Compound, Space group, Functional, Lightness (L*), "CIELAB a* (+ red, − green)", b* (CIELAB color), Chroma C*
NbPd₆Sn intermetallic, P4/mmm, DFT (r2SCAN), 84, -4, 3, 5
SrIn intermetallic, I4/mmm, DFT (r2SCAN), 81, 0.00, 5, 5
Ti5NbRu4, P4/mmm, DFT (r2SCAN), 81, 0.00, 0.00, 0.00
PdCu5, C2/m, DFT (r2SCAN), 84, 1, 7, 7
Y₄PdSn₈ intermetallic, Pmm2, DFT (r2SCAN), 79, 0.00, 2, 2
Ca₂Ga₆Al intermetallic, P3̄m1, DFT (r2SCAN), 86, -2, 1, 2
Al₅Se₈ (aluminum selenide), F4̄3m, DFT (r2SCAN), 48, -2, -7, 8
Ca₃Ag₄Zn₂ intermetallic, C2/m, DFT (r2SCAN), 89, -2, 0.00, 2